Calculated properties

Bi₃SbTe₆ (Cm, no. 8) was studied in HSE06+D3(BJ) (remark: doubtful: it includes the strain energy of another functional's geometry), where its alloy formation enthalpy from the P-3m1 parent compounds Sb₂Te₃ and Bi₂Te₃ equals 1.345 meV atom⁻¹.